DFT results

r2SCAN run on Y4ZnSe2S (space group P2/m) finished: permittivity at 633 nm (ε1) = -1.2, permittivity at 633 nm (ε2) = 8.7
r2SCAN run on Ni5SnP (space group #123) finished: permittivity at 633 nm (ε1) = -6.7, permittivity at 633 nm (ε2) = 18
r2SCAN run on LaRuGa4 (space group #63) finished: permittivity at 633 nm (ε1) = -1.7, permittivity at 633 nm (ε2) = 23
r2SCAN run on La2CuSi3 (space group #69) finished: permittivity at 633 nm (ε1) = 2.3, permittivity at 633 nm (ε2) = 18
r2SCAN run on La2Pd21Si6 (space group #225) finished: permittivity at 633 nm (ε1) = -3.2, permittivity at 633 nm (ε2) = 24
r2SCAN run on La3Au2Ge4 (space group #12) finished: permittivity at 633 nm (ε1) = 2.5, permittivity at 633 nm (ε2) = 17
r2SCAN+rVV10 run on AuIrTe4 (space group P2/m) finished: permittivity at 633 nm (ε1) = 11, permittivity at 633 nm (ε2) = 24
r2SCAN run on AgZn2In2 (space group #15) finished: permittivity at 633 nm (ε1) = -26, permittivity at 633 nm (ε2) = 22